First-principles data

compound	symmetry	system	theory	remark	result
amorphous indium-zinc oxide (1:5 In:Zn)	-	Zn atom (neighbours O at 1.92, 1.95 and 1.98 Å; H at 1.76 Å; nearest metal Zn at 2.73 Å; 1.76 Å from the defect) at an O vacancy holding one H (charge +1; as H on metal; the missing O was bonded to 4 Zn; nearest metals Zn at 1.9 Å, Zn at 2.0 Å, Zn at 2.0 Å, Zn at 2.6 Å and In at 3.0 Å)	HSE06 on r2SCAN geometries	such values missed their lab check; a learned potential made the glass	quadrupole coupling C_Q of ⁶⁷Zn 19.0 MHz; field-gradient asymmetry η 0.24
α-cristobalite SiO2(101) with 4.9 Q³ silanols/nm²	-	Cl atom (in Cl2Sb; bonded to Sb; one of 2 alike) of the adsorbed product of the step O-H* + SbCl3 → O-SbCl2* + HCl, θ = 0.61 nm⁻²	r2SCAN ΔSCF on r2SCAN+rVV10 geometries	its lab check passed, but had no case like this; the product may have lower forms; less sure, as electrons probably drifted into a level that the hole pulls down	core-level Cl 2p3/2 binding energy (from the vacuum level of the adsorbate-free surface, calibrated to one measured line) 204.58 eV
short-circuited Au/PbZr0.5Ti0.5O3/Au heterostructure (tetragonal P4mm film, all layers (001)-oriented)	-	17 cation planes thick, ending in PbO, ordered alloy, fcc Au strained to fit the film, abrupt single-domain model	TASK on r2SCAN+rVV10 geometries	not checked against measurements	out-of-plane electric field in the film (negative if it opposes the polarization) -4.1 MV/cm
aqueous conversion of [Co(H3SiO4)(OH)(H2O)4]⁺ (octahedral, singlet, ligand bound by 1 O, protonated at O ×3) to [Co(H3SiO4)(OH)(H2O)3]⁺ (trigonal bipyramidal, quintet, ligand bound by 1 O, protonated at O ×3)	-	balanced by liquid water; ligand, in any protonation state: silicate	LC-ωPBE-D3(BJ)/SMD//B3LYP-D4 with no outer waters	not checked against measurements	standard Gibbs energy change at 25 °C 1.2 kJ/mol
homogeneous gas reaction in which Al(CH3)2Cl and SiH2I2 swap ligands to yield Al(CH3)ClI and SiH2ICH3	-	-	transition-state theory with Eckart tunneling on CCSD(T)//ωB97X-D3(BJ)	not checked against measurements; its basis overbinds saddles with such heavy atoms, so the barrier is probably too low	log10 of the rate constant in cm³ molecule⁻¹ s⁻¹ (100 °C, high-pressure limit) -28.7; log10 of the rate constant in cm³ molecule⁻¹ s⁻¹ (200 °C, high-pressure limit) -25.9; log10 of the rate constant in cm³ molecule⁻¹ s⁻¹ (300 °C, high-pressure limit) -24.1; log10 of the rate constant in cm³ molecule⁻¹ s⁻¹ (400 °C, high-pressure limit) -22.8
uncovered (110) face of molybdenum	-	band of the antisymmetric deformation of CH3 bonded to three Mo (mixed with the umbrella of CH3 bonded to three Mo; the lower in wavenumber of 2 such; one mode per cell) at the reacting site after the step OMe* → O* + CH3* (earlier: OMe is adsorbed alone), supercell cross-section 1.1 nm²	rev-vdW-DF2	such values missed their lab check in r2SCAN+rVV10; the product may have lower forms	harmonic wavenumber 1226 cm-1
amorphous Ga-Zn oxide (Ga:Zn = 5:1)	-	O atom (neighbours Ga at 1.86 Å (which has 4 O), Ga at 1.89 Å (3 O), Ga at 2.15 Å (5 O); 3.18 Å from the defect) at an O vacancy holding one H (charge -1; as H on metal; the missing O was bonded to 3 Ga and 1 Zn; nearest metals Ga at 1.6 Å, Ga at 1.7 Å, Ga at 2.3 Å, Zn at 2.6 Å and Ga at 3.4 Å)	LAK on r2SCAN geometries	such values missed their lab check; a learned potential made the glass; metals trap two of the electrons	quadrupole coupling C_Q of ¹⁷O 3.88 MHz; field-gradient asymmetry η 0.88
glassy ZrF4	-	reaction Zr(CH3)4* → Zr vacancy + Zr(CH3)4(g) at a top Zr atom (originally bonded to 6 F), 1.39 nm^2 surface supercell	HSE06-D3(BJ)//r2SCAN+rVV10	not checked against measurements; one site of one small amorphous model	desorption energy of the etch product 1.31 eV
missing O atom near the interface of amorphous Hf0.5Zr0.5O2 with amorphous SiO2	-	1.2 Å into the amorphous Hf0.5Zr0.5O2 from interface 1, total charge +2, reaction: H in the O vacancy + H on a nearby anion → the vacancy + H2	HISS	one path at one site in one model; may include a change elsewhere in the stack; not checked against measurements	forward barrier 1.44 eV; reverse barrier 1.21 eV; reaction energy (final less initial state) 0.23 eV
cubic gallium monoarsenide	-	substitutional oxygen impurity at the arsenic site paired with a substitutional selenium impurity at the arsenic site, charge +1, spin 1/2, about Cs symmetry, nucleus: As with 4 Ga at 2.43 to 2.46 Å, 6.32 Å from the atom with the most spin	PBEsol on HSE06 geometries	this charge is never the stable one	net spin on the atom (in its Voronoi cell) 0.013 electrons
nickel disilicide	Fm-3m	Rh solute, chemical-potential range limited by precipitation of the pure elements or by vacancies forming spontaneously, without other compounds as competing phases	optB86b-vdW on r2SCAN geometries	not checked against measurements	equilibrium activation energy of diffusion as an interstitial, from its most stable site (Ni-rich) 4.14 eV; equilibrium activation energy of diffusion as an interstitial, from its most stable site (Si-rich) 4.30 eV
rhenium	P63/mmc	under [2-1-10] uniaxial tensile stress	RPBE	in r2SCAN the structure is unstable, or nearly so, even before it's strained; the structure may change to another form before the highest stress	true tensile stress (at 17.5% tensile strain) 18.0 GPa
C on Ga's site with added H near the interface of Al2O3 on GaN(0001)	-	3.3 Å inside GaN from interface 1, Al2O3/GaN on the (0001) Ga face	DFT-HSE06	one site in one model; the passivant doesn't stay bonded at the defect	net spin moment (charge state +3) 1 μB; largest Hirshfeld spin of one atom, on C (charge state +3) 0.47 μB
uncovered (111) face of iridium	-	band of the antisymmetric C-H stretch of CH3 bonded to Al and Ir (the higher in wavenumber of 2 such; one mode per cell) at the reacting site before the step Cl* + AlMe2* → AlMe2Cl (earlier: AlMe2Cl monomer dissociates at its bond to Cl), supercell cross-section 1.0 nm²	DFT-PBEsol	not checked against measurements	infrared intensity (per cell, field normal to the surface) 0.0 km/mol
β-Si3N4(0001) with 6.0 NH2 and 6.0 NH per nm²	-	reaction Al-N-H* + TiCl4 → Al-N-TiCl3* + HCl (next cycle's ligand exchange; following N-H* + AlMe3 → N-AlMe2* + CH4 and then N-AlMe2* + NH3 → N-AlMe(NH2)* + CH4 and then N-AlMe(NH2)* + NH3 → N-Al(NH2)2* + CH4; the grafted Al is bonded to one N and two NH2 of the surface), 1.50 nm² cell	HSE06-D3(BJ)//r2SCAN+rVV10	-	calculated gap of the thin slab with its surface states (before the step) 4.17 eV; highest occupied level of the slab (before the step, relative to vacuum) -5.02 eV; lowest unoccupied level of the slab (before the step, relative to vacuum) -0.85 eV; calculated gap of the thin slab with its surface states (after the step, with any gaseous product gone) 3.53 eV; highest occupied level of the slab (after the step, with any gaseous product gone, relative to vacuum) -6.59 eV; lowest unoccupied level of the slab (after the step, with any gaseous product gone, relative to vacuum) -3.06 eV
N dangling bond (backed by two Si) with S in place of the N near the interface of SiO2 on Si3N4	-	4.4 Å from interface 1 on the amorphous Si3N4 side	HISS	one site in one model; not checked against measurements	passivation reaction energy (negative if exothermic) exchanging atoms with orthorhombic S8 and N2 molecules (Fermi level at mid-gap of amorphous Si3N4) -0.79 eV
aluminium nitride	P63mc	interstitial H atom at an edge-type threading dislocation (a-type), Burgers vector 1/3⟨11-20⟩, line along [0001], glide plane (1-100), core structure: 4 ring, one defect per 10.0 Å of line	HSE06 on r2SCAN geometries	the same calculation in r2SCAN missed its lab check in Si; the clean core has a lower form, which was corrected for; the core shifts or is rebuilt, so it depends on the defects' spacing	binding energy to the dislocation (positive if they attract, charge +1) 2.22 eV; binding energy to the dislocation (positive if they attract, charge -1) 2.78 eV
a-InGaZnO (In:Ga:Zn = 3:1:2)	-	In atom (bonded to 6 O; to 5 O without the defect; 3.99 Å from the defect) at an O vacancy holding two H (charge 0; as two H on metals; the missing O was bonded to 4 In; nearest metals In at 2.1 Å, In at 2.2 Å, In at 2.5 Å, In at 2.5 Å and Ga at 3.6 Å)	DFT-r2SCAN	such values missed their lab check, which had only other elements; a learned potential made the glass	quadrupole coupling C_Q of ¹¹⁵In -374 MHz; field-gradient asymmetry η 0.39
gaseous MgCp(SiH3)	-	name: (cyclopentadienyl)(silyl)magnesium	binary-encounter-Bethe (BEB) theory on Hartree-Fock orbitals with an ωB97M-V threshold	this method missed its lab check	peak total electron-impact ionization cross section 18.0 Å²
amorphous In-Ga oxide (In:Ga = 1:5)	-	O atom (neighbours Ga at 1.89 Å (which has 3 O), Ga at 1.90 Å (5 O), Ga at 1.93 Å (5 O); 2.57 Å from the defect) at an O vacancy with one H 2.1 Å away (charge 0; as H on metal; the missing O was bonded to 3 Ga; the metals nearest to the vacant site are Ga at 1.7 Å, Ga at 2.2 Å, Ga at 2.4 Å, Ga at 3.2 Å and Ga at 3.4 Å)	LAK on r2SCAN geometries	a learned potential made the glass; this form is never the stable one in HSE06	net s spin on the atom (in its PAW sphere) 0.007 electrons; net p spin on the atom (in its PAW sphere) 0.067 electrons
hydroxylated monoclinic HfO2(-111) slab carrying 2.3 bridging and 2.3 terminal OH groups per square nanometer	-	band of the bend of OH bonded to two Hf (the highest in wavenumber of 4 such; one mode per cell) at the reacting site after the step O-HfCl3* + H2O → O-HfCl2(OH)* + HCl (earlier: HfCl4 binds at O-H and loses Cl as HCl), supercell cross-section 1.3 nm²	DFT-PBEsol	such values missed their lab check in r2SCAN+rVV10; the product may have lower forms	harmonic wavenumber 793 cm-1
a-InGaZnO4 (low density, 5.53 g/cc)	-	In atom (bonded to 5 O; 3.30 Å from the defect) at an O vacancy with one H 2.2 Å away (charge -1; as H on metal; the missing O was bonded to 2 In and 1 Ga; the metals nearest to the vacant site are In at 1.4 Å, In at 1.9 Å, Ga at 2.9 Å, Zn at 3.0 Å and Ga at 3.1 Å)	DFT-r2SCAN	such values missed their lab check, which had only other elements; a learned potential made the glass; it may ionize in a larger cell; metals trap two of the electrons, and in HSE06 such forms are almost never as stable as charge +1; the sign means little, as η is near 1	quadrupole coupling C_Q of ¹¹⁵In -105 MHz; field-gradient asymmetry η 1
alpha-Al2O3	R-3c	interstitial P, charge -1, no free-carrier scattering, 1e20 defects/cm³	PBEsol (partly with r2SCAN force constants) + T-matrix and Boltzmann transport	the same calculation in r2SCAN missed its lab check on dopants that give free carriers; the defect's scattering is probably a little low	mean phonon-defect scattering rate (2 THz) 4.2 ns⁻¹; mean phonon-defect scattering rate (3 THz) 35 ns⁻¹; mean phonon-defect scattering rate (4 THz) 360 ns⁻¹; mean phonon-defect scattering rate (6 THz) 280 ns⁻¹; mean phonon-defect scattering rate (8 THz) 240 ns⁻¹; mean phonon-defect scattering rate (12 THz) 270 ns⁻¹
layered hexagonal (held flat) AlN with O on 6.25% of the anion sites and compensating vacancies on 2.08% of the cation sites	-	clamped to the wurtzite phase's (0001) plane at +2% biaxial strain, Al47N45O3 cell	HSE06 on r2SCAN+rVV10 geometries	not checked against measurements	energy relative to the wurtzite film 260.3 meV per formula unit
reaction Ru(cymene)(tmm)* + O* → Ru(cyclo[C(CH(CH3)2)CHCHC(CH2)CHCH])(tmm)* + OH* on Ru(0001)	-	cymene: p-cymene, tmm: trimethylenemethane	harmonic transition-state theory on RPBE//rev-vdW-DF2	an adsorbate's ring lies on the surface, and has nearly left its metal	log10 of the backward rate constant in s⁻¹ (300 °C, per site at unit coverages) -14.2
InAlP2	P-4m2	interstitial Si, in the growth that favours it most, with chemical potentials relative to the elements of 0 eV for Si	r2SCAN with HSE06 band edges	a lower state may be missing; not checked against measurements	formation energy with Fermi level at valence band top (charge +2) 1.54 eV; formation energy with Fermi level at valence band top (charge +1) 2.93 eV; formation energy with Fermi level at valence band top (charge 0) 3.90 eV; formation energy with Fermi level at valence band top (charge -1) 5.96 eV; formation energy with Fermi level at valence band top (charge -2) 8.08 eV; formation energy with Fermi level in mid gap 3.80 eV
diamond (carbon)	-	substitutional arsenic paired with a native carbon interstitial, lowest-energy structure taken separately for each charge	DFT-r2SCAN	-	lowest principal value of the elastic dipole (positive if it expands the crystal) (charge -1, Fermi level at the valence band top) 34.7 eV; middle principal value of the elastic dipole (positive if it expands the crystal) (charge -1, Fermi level at the valence band top) 45.1 eV; highest principal value of the elastic dipole (positive if it expands the crystal) (charge -1, Fermi level at the valence band top) 102.1 eV
amorphous In-Ga-Zn oxide (In:Ga:Zn = 2:1:2)	-	In atom (bonded to 6 O; to 5 O without the defect; 2.91 Å from the defect) at an O vacancy (charge +2; the missing O was bonded to 2 In and 1 Zn; nearest metals In at 2.3 Å, Zn at 2.6 Å, Zn at 2.8 Å, In at 2.9 Å and Zn at 3.2 Å)	DFT-r2SCAN	not checked against measurements; a learned potential made the glass; without the cell's charged background, about 0.2 eV higher per unit of positive charge; with the core hole its sign may differ	initial-state In 1s binding-energy shift (relative to its element's mean in the defect-free film) 0.33 eV; initial-state In 1s binding-energy shift (relative to the same atom without the defect) 0.02 eV
amorphous In-Zn oxide (In:Zn = 2:1)	-	O atom (bonded to 3 In; 2.79 Å from the defect) at an O vacancy holding one H (charge +1; as H on metal; the missing O was bonded to 3 In and 1 Zn; nearest metals In at 2.1 Å, Zn at 2.4 Å, In at 2.6 Å, In at 2.7 Å and In at 3.0 Å)	DFT-r2SCAN	not checked against measurements; a learned potential made the glass; includes a lasting rearrangement of the glass; without the cell's charged background, about 0.2 eV higher per unit of positive charge; with the core hole its sign may differ	initial-state O 1s binding-energy shift (relative to its element's mean in the defect-free film) -0.11 eV; initial-state O 1s binding-energy shift (relative to the same atom without the defect) -0.01 eV
gas-phase dissociation Y(NH2)(OEt)2 → Y(OEt)2 + NH2	-	-	B2GP-PLYP-D3(BJ)//ωB97X-D3(BJ)	not checked against measurements	bond dissociation energy at 0 K 3.97 eV
zinc-blende gallium monophosphide	-	substitutional silicon impurity at the gallium site paired with a vacant gallium site, charge +1, spin 3/2, about Cs symmetry, nucleus: Si with 4 P at 2.26 to 2.29 Å, part of the defect, 5.97 Å from the atom with the most spin	r2SCAN on HSE06 geometries	the ground state is unsure	net spin on the atom (in its Voronoi cell) 0.016 electrons
amorphous gallium-zinc oxide (1:2 Ga:Zn)	-	O atom (neighbours Zn at 1.93 Å (which has 3 O), Zn at 1.95 Å (4 O), Zn at 1.98 Å (5 O), Zn at 2.01 Å (4 O); 2.67 Å from the defect) at an O vacancy holding one H (charge -1; as H on metal; the missing O was bonded to 1 Ga and 3 Zn; nearest metals Zn at 1.8 Å, Zn at 1.9 Å, Ga at 2.3 Å, Zn at 2.4 Å and Zn at 3.3 Å)	r2SCAN ΔSCF	not checked against measurements; a learned potential made the glass; metals trap two of the electrons, and in HSE06 such forms are almost never as stable as charge +1; includes a lasting rearrangement of the glass; without the cell's charged background, about 0.2 eV higher per unit of positive charge	core-level O 1s binding-energy shift (relative to its element's mean in the defect-free film) -0.50 eV